Calculated properties

Calculations on the Mo<sub>W</sub> defect in CrB-type WB (1-in-14 replacement) with HSE yield a substitutional energy of -0.40 eV.
Calculations on the In<sub>Sb</sub> defect in skutterudite SrRu<sub>4</sub>Sb<sub>12</sub> (1-in-24 replacement) with r²SCAN yield a substitutional energy of 0.89 eV.
With HSE, we obtain for the Cl<sub>Te</sub> defect in Ti<sub>3</sub>Te [P1] (1-in-8 replacement) a substitutional energy of 1.04 eV.
With PET-OMat-S (machine-learned potential), we obtain for the Ag<sub>Ge</sub> defect in α-cristobalite GeO<sub>2</sub> (1-in-8 replacement) a substitutional energy of 7.39 eV.
Calculations on the Ti<sub>Mo</sub> defect in A15 Mo<sub>3</sub>Ir (1-in-24 replacement) with optB88-vdW (remark: doubtful: it includes the strain energy of another functional's geometry) yield a substitutional energy of -1.21 eV.
Calculations on the Ga<sub>Sn</sub> defect in Pb<sub>8</sub>Sn<sub>2</sub>S<sub>5</sub>Se<sub>5</sub> [P-1] (1-in-4 replacement) with PET-OMat-S (machine-learned potential) yield a substitutional energy of 0.42 eV.
With SG4, we obtain for Lu substituting for Y (next to 6 Te) in Y5PtTe4 [Fmmm] (1 in 15) (remark: doubtful: it includes the strain energy of another functional's geometry) a substitutional energy of 0.45 eV.
With HSE, we obtain for the Zr<sub>Y</sub> defect in La<sub>2</sub>Y<sub>2</sub>Lu<sub>2</sub>O<sub>9</sub> [P-3m1] (1-in-6 replacement) a substitutional energy of 1.82 eV.
With GGA-PBEsol, we obtain for In substituting for Sn in Ti5Ga2Sn [Fmmm] (1 in 4) a substitutional energy of 0.97 eV.
Calculations on the Zn<sub>In</sub> defect (site 1 of 4) in In<sub>2</sub>AlAs<sub>3</sub> [P1] (1-in-12 replacement) with r²SCAN+D3(BJ) (remark: doubtful: it includes the strain energy of another functional's geometry) yield a substitutional energy of 0.72 eV.
With GGA-PBEsol, we obtain for Ga substituting for Zn (6-fold site) in SrZn5 [P6/mmm] (1 in 30) a substitutional energy of -0.12 eV.
Calculations on the S<sub>O</sub> defect (next to 2 Cu) in YCuO<sub>3</sub> [Pbcm] (1-in-24 replacement) with r²SCAN+D3(BJ)-ATM yield a substitutional energy of 2.27 eV.